Computed values

Sn$_3$Ge$_2$SiN$_8$ (R3m)
functional: PBEsol
remark: doubtful
static permittivity: 18.0

RbTaF$_6$ (rubidium hexafluorotantalate) (Fm$\bar{3}$m), uniaxially strained by +3% along [111]
functional: PBEsol
static permittivity: 3.6